First-principles data

Task: estimate the r²SCAN molecular dynamics result for the recoil ejection of SiCl from the surface of Si0.5Ge0.5(100)-(2×1):Cl surface with one Cl bonded to each dimer atom (kick along the outward normal to the group SiCl as a whole, which has 2 Si-Si and 1 Si-Ge bonds to the surface and whose Si lies 2.10 Å below the highest atom, 1.22 nm² cell at 0 K, one trajectory after a recoil of 8.721 eV).
Answer: magnetic moment within the SiCl's atomic spheres (at 10.03 fs) 0.00 μB, magnetic moment within the SiCl's atomic spheres (at 21 fs) 0.00 μB, magnetic moment within the SiCl's atomic spheres (at 35.45 fs) 0.00 μB, magnetic moment within the SiCl's atomic spheres (at 53.68 fs) 0.00 μB, magnetic moment within the SiCl's atomic spheres (at 72.28 fs) 0.05 μB and magnetic moment within the SiCl's atomic spheres (at 94.2 fs) 0.00 μB